Calculated properties

According to HSE06, InScAl2N4 (P3m1) (using the InGaAl2N4 cell parameters) has a computed minimum vertical band gap of 2.845 eV.

According to PBEsol, MgLaYO4 (I4mm) (on the lattice of MgLaScO4) has a computed minimum vertical band gap of 2.887 eV.

According to GW (G0W0 from PBE), cubic diamond (carbon) (+2% equibiaxial strain in (110)) has a computed minimum vertical band gap of 6.752 eV. In experiments on unstrained C (diamond, Fd-3m), the smallest direct gap is 7.12 eV (natural diamond, onset of direct absorption, optical absorption).

At the HSE06@PBE level, SnGeSSe (Pm) (-1% equibiaxial strain in (001)) shows a computed minimum vertical band gap of 1.013 eV.